Calculated properties

Crystal	Symmetry	Case	Method	Remark	Result
NiRhIrHf	Pmmm	neutral rhodium on the nickel site (RhNi), vs. pure elements, 32 atoms/cell	DFT-HSE06	doubtful: it includes the strain energy of another functional's geometry	formation energy -0.72 eV
(10-10)-oriented ZnCdMgSe<sub>3</sub> surface	P6<sub>3</sub>mc	3.6 Å thick film	HISS	-	ionization potential 6.52 eV
VNbI<sub>6</sub>	P-31m	neutral hydrogen interstitial defect (H<sub>i</sub>), calculated in a cell of 24 atoms	rVV10	doubtful: the moment doesn't fit the electron count, so bands are partly filled on this k-mesh	density of states within about 0.4 eV of the Fermi level 0.645 states/eV per atom; spin polarisation near the Fermi level 58.49 %; net spin moment of the cell 7.84 μB; largest spin moment on one atom 2.204 μB
(010)-oriented ZrCu<sub>2</sub>Na<sub>2</sub>S<sub>4</sub> surface	C2/m	7.4 Å thick film	MACE-MPA-0 (machine-learned potential)	-	surface energy 0.58 J/m2